DFT results

With rev-vdW-DF2, we obtain for PtS₂Se₂Sn in No. 11 (superlattice period 2 + 2) a mean separation ⟨d⟩ between selenium and its 3 closest neighbors of 2.617 Å and a mean separation ⟨d⟩ between sulfur and its 3 closest neighbors of 2.519 Å.